With HSE06 hybrid DFT, we obtain for the (Si_B–O_N) defect complex in cubic boron nitride (minimum-energy configuration at every charge state) (remark: the pair may not be bound; not checked against measurements) a relaxation volume (charge +2, Fermi level at the valence band top) of 7.7 Å³, a relaxation volume (charge +2, Fermi level at the conduction band bottom) of 8.8 Å³, a slope of the formation energy with tensile biaxial strain in the (001) plane (charge +2, Fermi level at the valence band top) of -303 meV/%, a slope of the formation energy with tensile strain under uniaxial stress along [110] (charge +2, Fermi level at the valence band top, minimum over orientations) of -167 meV/% and a slope of the formation energy with tensile strain under uniaxial stress along [110] (charge +2, Fermi level at the valence band top, maximum over orientations) of -139 meV/%.
Calculations on interstitial O near the interface of Si2N2O on Si(001) (8.2 Å into the Si from interface 1, bonded to 2 Si at charge 0) with HISS (remark: one site in one model; shallow levels aren't counted) yield a stable charge across the gap of Si of 0.00 e.
Calculations on HCHO* → HCO* + H* on acac-precovered Rh(111) (1.9 acac/nm²) (1.57 nm² cell, acac: acetylacetonate) with rev-vdW-DF2 (remark: this method missed its lab check on clean surfaces' barriers; any barrier to entering the layer is left out) yield an energy of the transition state relative to the gas-phase reactant of -0.99 eV.
Calculations on In2O3 (Ia-3) with Br on 4.17% of the O sites (1.9×10²¹ cm⁻³) (periodic array of neutral dopants, at the undoped r2SCAN lattice, no spin-orbit coupling) with r2SCAN meta-GGA (remark: not checked against measurements) yield a shift of the valence band edge on doping (aligned at the host's cores) of -0.050 eV, a spectral weight kept by the valence band edge of 92 %, a share of the valence band edge on Br of 2.1 %, a shift of the conduction band edge on doping (aligned at the host's cores) of -0.020 eV, a spectral weight kept by the conduction band edge of 95 % and a share of the conduction band edge on Br of 1.7 %.
With r²SCAN ΔSCF on r²SCAN+rVV10 geometries, we obtain for an Al atom (in C4H10Al; bonded to 2 C, and to 2 O of the surface) of reacted AlEt3 (split into C4H10Al (on Hf and O) and C2H5 (on Hf)) on clean m-HfO2(001) (areal coverage of 0.95 per square nanometer) (remark: its lab check passed, but had no case like this; the surface is metastable, as it has a lower form; its calibration, in a metal, may not carry over; other products may be lower) a core-level Al 2p3/2 binding energy (from the vacuum level of the adsorbate-free surface, calibrated to one measured line) of 78.53 eV.
With HSE06 hybrid DFT, we obtain for Cr on Al's site in alpha-Al2O3 [R-3c] (charge -1, spin 2, about C1 symmetry, nucleus: O with 3 Al at 1.80 to 1.92 Å and 1 Cr at 2.20 Å, 2.2 Å from the atom with the most spin) an isotropic ¹⁷O hyperfine coupling a of -12.2 MHz, an axial ¹⁷O hyperfine coupling b (A∥ = a + 2b) of -1.54 MHz, a quadrupole coupling eQVzz/h of ¹⁷O of 2.88 MHz, a field-gradient asymmetry η of 0.65, a net spin on the atom (in its Voronoi cell) of 0.055 electrons and a net s spin on the atom (in its PAW sphere) of 0.005 electrons.
With TASK on r²SCAN geometries, we obtain for ZnO (space group P63mc) with 1.39% H occupancy of the O sites (5.9×10²⁰ H atoms per cm³) (neutral dopants in a periodic supercell, undoped r2SCAN lattice parameters, without SOC) (remark: not checked against measurements) a Fermi level above the conduction band edge of 0.709 eV.
Calculations on the etch step (*O)SiF3 + H(g) → *OH + SiF3(g) (H• breaking the last Si-O back bond, from the O side; once the site has reacted with 2 HF) on a-SiO2 with 4.1 F/nm² (1.45 nm² cell, Si site starting with 1.56, 1.57 and 1.57 Å bonds to F and one 1.60 Å bond to O) with RPBE//r²SCAN+rVV10 (remark: not checked against measurements; one patch of a glass that a learned potential made; one site of one small amorphous model; the surface is metastable, as it has a lower form) yield an adsorption energy before reaction (negative if bound) of 0.07 eV and a reaction energy (from the separated reactants to the separated products) of -0.01 eV.
Calculations on Li migration by the vacancy mechanism in Ag [Fm-3m] (on Ag's site, paired with a vacancy of Ag) with r2SCAN meta-GGA yield a Bader charge of Li (at the transition state) of 0.87 e, a magnetic moment of Li (at the transition state) of 0 μB, a relaxation volume (at the transition state) of -4.3 Å³ and a shortest Li-Ag distance (at the transition state) of 2.82 Å.
Calculations on the (Si_Ge–Ga_Ge) defect complex in rutile germanium(IV) oxide (charge +1, spin 1, about Cs symmetry, nucleus: O with 1 Si at 1.85 Å, 1 Ge at 2.07 Å and 1 Ga at 2.10 Å, 3.09 Å from the atom with the most spin) with HSE06 hybrid DFT yield a principal ¹⁷O hyperfine value (smallest in size) of 33.9 MHz, a principal ¹⁷O hyperfine value (middle in size) of 34.0 MHz, a principal ¹⁷O hyperfine value (largest in size) of -153 MHz and a core-polarization part of the isotropic ¹⁷O hyperfine coupling of 53.1 MHz.
Calculations on hexagonal AlN (layered, basal planes fixed flat) with 6.25% Mg cation-site occupancy and a compensating N-site vacancy fraction of 2.08% (no applied stress, one SQS realization with cell contents Al45Mg3N47) with HSE06 on r²SCAN+rVV10 geometries (remark: not checked against measurements) yield a highest filled level relative to the wurtzite phase's (aligned at the anions) of 0.94 eV and a lowest empty level relative to the wurtzite phase's (aligned at the anions) of 0.45 eV.
Calculations on the reactant complex of the gas-phase protolysis RhClF2 + HF → RhF3 + HCl (triplet) with r²SCAN-D4//ωB97X-D3(BJ) (remark: not checked against measurements) yield an enthalpy at 298 K relative to the separated reactants of -58.1 kJ/mol.
With r2SCAN meta-GGA, we obtain for N_O in hafnon (hafnium(IV) silicate) (μ_tot(q = +1) = 0 μB, μ_tot(q = 0) = 1 μB) (remark: one charge is never the lowest (negative U); the same atoms are lower as another defect; the spin is unsure; a lower electronic state was found; one vibration describes it poorly; such barriers missed their lab check, and real ones can be far lower) a classical capture barrier from the configuration-coordinate curves (hole capture at charge 0) of 0.59 eV.
Calculations on the cleavage by H3PO4 in water of the Si-O bond linking Si(OH)3 and OSi(CH3)3 in a cluster model of a silylated oxide or low-k film (3 additional explicit H₂O, etchant at 1 mol L⁻¹, associative reaction path) with ωB97M-V/C-PCM//B3LYP-D4 (remark: this method missed its lab check; the change with temperature is unreliable) yield a log10 of the Eyring rate per bond in s⁻¹ (80 °C, 1 mol/L of etchant) of -1.0 and a log10 of the Eyring rate per bond in s⁻¹ (160 °C, 1 mol/L of etchant) of -0.6.
With LAK ΔSCF on r²SCAN geometries, we obtain for a hydroxyl's O at interstitial H (charge +1) in a-InGaO (In:Ga = 1:1) (remark: a learned potential made the glass; without the cell's charged background, about 0.2 eV higher per unit of positive charge; some sites include a lasting rearrangement of the glass) a core-level O 1s binding-energy shift (relative to its element's mean in the defect-free film, mean over 32 sites) of 1.49 eV, a core-level O 1s binding-energy shift (relative to its element's mean in the defect-free film, lowest of 32 sites) of 0.66 eV, a core-level O 1s binding-energy shift (relative to its element's mean in the defect-free film, highest of 32 sites) of 2.25 eV, a core-level O 1s binding-energy shift (relative to its element's mean in the defect-free film, mean over the 5 sites where it's bonded to 2 In) of 1.22 eV, a core-level O 1s binding-energy shift (relative to its element's mean in the defect-free film, mean over the 9 sites where it's bonded to 2 In and 1 Ga) of 1.54 eV and a core-level O 1s binding-energy shift (relative to its element's mean in the defect-free film, mean over the 5 sites where it's bonded to 3 In) of 1.61 eV.
With rev-vdW-DF2, we obtain for the band of the Al-N stretch of NH2 bonded to Al (one mode per cell) on AlN(10-10) passivated with one NH2 group on every outermost Al and one H atom on every outermost N (simulation cell of 0.9 nm²) (remark: not checked against measurements) an infrared intensity (per cell, field normal to the surface) of 84 km/mol.